Calculated properties

hexagonal ordered W0.5Mo0.5N (space group P-6m2), under biaxial strain of -1.2% in the (0001) plane
functional: PBEsol
atomic volume: 9.7 A^3/atom

1T-vanadium disulfide, lattice fixed to that of CrS2
functional: rVV10
net spin moment: 0.33 μB/atom

wurtzite boron nitride, under biaxial strain of +1.5% in the (0001) plane
functional: PBE0@PBE
calculated energy band gap: 7.35 eV
observed: unstrained BN (hexagonal, P63/mmc): band gap 5.8 eV (298 K)

orthorhombic Nb2CN (space group Imma), uniaxial strain ε = -1% along [100]
functional: PET-OMat-S (machine-learned potential)
elastic strain energy: 1.917 meV per atom
uniaxial stress (tension positive): -5.593 GPa